1. orthorhombic TiVSi$_4$ (titanium vanadium silicide) (Amm2), +1.2% isotropic strain within the (010) plane: DFT-r2SCAN density of states within about 0.2 eV of the Fermi level 0.431 states/eV per atom
2. orthorhombic ordered Ta$_{1.5}$Nb$_{1.5}$Al$_2$ (Amm2), in the unit cell of Ta$_3$Nb$_3$Ga$_4$: DFT-r2SCAN density of states within about 0.2 eV of the Fermi level 0.325 states/eV per atom